Simulation summary

Cd12Se9Te2S (space group Cm) / GGA-PBE / average distance between Te and its 4 nearest neighbours: 2.827 Å / average distance between S and its 4 nearest neighbours: 2.580 Å
Cd6Se3TeS2 (space group Cm) / GGA-PBEsol / average distance between Te and its 4 nearest neighbours: 2.787 Å / average distance between S and its 4 nearest neighbours: 2.541 Å
CdZn5S4Te2 (space group Cm) / GGA-PBEsol / average distance between Te and its 4 nearest neighbours: 2.644 Å
ordered CuInS0.5Te1.5 (space group C2) / GGA-PBE / average distance between Te and its 4 nearest neighbours: 2.728 Å